Compound; Symmetry; System; Functional; Result
AgCuGa2O4; P-6m2; -; DFT (r2SCAN); "rms displacement at 298 K (Ag, c) 0.064 Å; rms displacement at 298 K (Ag, perpendicular to c) 0.095 Å; rms displacement at 298 K (Cu, c) 0.060 Å; rms displacement at 298 K (Cu, perpendicular to c) 0.114 Å; rms displacement at 298 K (Ga, c) 0.072 Å; rms displacement at 298 K (Ga, perpendicular to c) 0.061 Å"
Fe6O7F5; C2; T = 300 K; r2SCAN+U; "lattice thermal conductivity 6.3 W/(m K); isotopically pure lattice thermal conductivity 6.3 W/(m K); lattice thermal conductivity in 100 nm grains 4.6 W/(m K); lattice thermal diffusivity 2.1 mm²/s; isochoric heat capacity 3.00 MJ/(m³ K); heat capacity weighted anharmonic linewidth percent of frequency 2.1"